{"formula": "amorphous-phase Y2O3", "case": "one He atom, at one cell's bottleneck, in a ring of 3 Y and 3 O atoms, centred 1.68 Å from the nearest atom of the undisturbed glass, closest contact He to O 2.08 Å", "xc": "PBE0-D3(BJ) on r²SCAN+rVV10 geometries", "remark": "not checked against measurements; a learned potential made the glass; bonds of the glass change", "permeation activation energy EP (maximum along the most favorable pathway through the glass, measured from the free gas) [eV]": 1.39, "diffusion activation energy ED (maximum along the most favourable pathway through the glass, measured from the most stable site) [eV]": 1.25}
{"formula": "amorphous Sc2O3", "case": "one Ar atom, at one cell's bottleneck, in a ring of 4 Sc and 4 O atoms, centred 1.71 Å from the nearest atom of the undisturbed glass, closest contact Ar to O 2.35 Å", "xc": "rev-vdW-DF2 on r²SCAN+rVV10 geometries", "remark": "not checked against measurements; a learned potential made the glass; bonds of the glass change; a lower path may be missing", "permeation activation energy EP (maximum along the most favorable pathway through the glass, measured from the free gas) [eV]": 4.87, "diffusion activation energy ED (maximum along the most favourable pathway through the glass, measured from the most stable site) [eV]": 2.48}
{"formula": "amorphous-phase GeS2", "case": "one Cl2 molecule, at one supercell's bottleneck, with a closest Cl–S contact of 3.04 Å and its centre 1.77 Å from the nearest atom of the empty host", "xc": "r²SCAN on r²SCAN+rVV10 geometries", "remark": "not checked against measurements; a learned potential made the glass; for the intact gas, which may also react with the glass; the gas reacts beyond the saddle; the barrier is only a lower bound for its path", "permeation activation energy EP (maximum along the most favorable pathway through the glass, measured from the free gas) [eV]": 0.88, "diffusion activation energy ED (maximum along the most favourable pathway through the glass, measured from the most stable site) [eV]": 0.91}
{"formula": "borosilicate glass with four B to 15 Si (modelled as Si30B8O72)", "case": "one He atom, at one cell's bottleneck, in a ring of 8 Si, 2 B and 10 O atoms, centred 2.48 Å from the nearest atom of the undisturbed glass, closest contact He to O 2.55 Å", "xc": "r²SCAN on r²SCAN+rVV10 geometries", "remark": "not checked against measurements; the glass is a bond-switching model", "permeation activation energy EP (maximum along the most favorable pathway through the glass, measured from the free gas) [eV]": 0.11, "diffusion activation energy ED (maximum along the most favourable pathway through the glass, measured from the most stable site) [eV]": 0.12}
{"formula": "amorphous-phase GeSe2", "case": "one HCl molecule", "xc": "PBE0-D3(BJ) on r²SCAN+rVV10 geometries", "remark": "not checked against measurements; a learned potential made the glass; in some cells the gas only turns or shifts at the saddle, or the barrier is only a lower bound for its path, or a lower path may be missing, or the top is approximate, as no saddle converged, or one of the path's saddles is unconfirmed, so the barrier may be too low", "median permeation activation energy EP (5 cells, maximum along the most favorable pathway through the glass, measured from the free gas) [eV]": 0.40}
{"formula": "amorphous-phase CaMgSi2O6", "case": "one He atom, at one cell's bottleneck, in a ring of 2 Mg, 3 Si and 5 O atoms, centred 1.86 Å from the nearest atom of the undisturbed glass, closest contact He to O 2.12 Å", "xc": "r²SCAN+rVV10", "remark": "not checked against measurements; a learned potential made the glass", "permeation activation energy EP (maximum along the most favorable pathway through the glass, measured from the free gas) [eV]": 1.05, "diffusion activation energy ED (maximum along the most favourable pathway through the glass, measured from the most stable site) [eV]": 0.96, "change in the permeation barrier due to zero-point motion [eV]": 0.07}
{"formula": "hydrogenated amorphous silicon (a-Si:H) containing 10% hydrogen (H12Si108 supercell)", "case": "one Ar atom, at one cell's bottleneck, in a ring of 11 Si atoms, centred 2.18 Å from the nearest atom of the undisturbed glass, closest contact Ar to Si 2.61 Å", "xc": "r²SCAN on r²SCAN+rVV10 geometries", "remark": "not checked against measurements; a learned potential made the glass", "permeation activation energy EP (maximum along the most favorable pathway through the glass, measured from the free gas) [eV]": 5.52, "diffusion activation energy ED (maximum along the most favourable pathway through the glass, measured from the most stable site) [eV]": 5.22}
{"formula": "amorphous-phase TiSi2O6", "case": "one CO molecule", "xc": "r²SCAN on r²SCAN+rVV10 geometries", "remark": "not checked against measurements; a learned potential made the glass", "median permeation activation energy EP (5 cells, maximum along the most favorable pathway through the glass, measured from the free gas) [eV]": 1.21}